Simulation summary

formula & symmetry & case & theory & remark & result \\
\hline
cubic HfTiMoCo(110) surface & F-43m & film 4.4 angstroms in thickness & DFT-r2SCAN & - & electron work function 4.18 eV \\
YRhAuAg & Pmmm & Hg substituting for Au, 1 in 8 & r2SCAN+SOC & doubtful & density of electronic states g(E) within roughly 0.4 eV on either side of the Fermi level 0.284 states/eV per atom \\
monoclinic Ni$_{5}$Cu$_{6}$ & C2/m & - & DFT-PBEsol & - & E$_{form}$ 0.02 eV/atom \\
monoclinic Rb$_{2}$CaZn$_{2}$Se$_{4}$ & C2/m & - & DSH & - & theoretical energy band gap 3.58 eV \\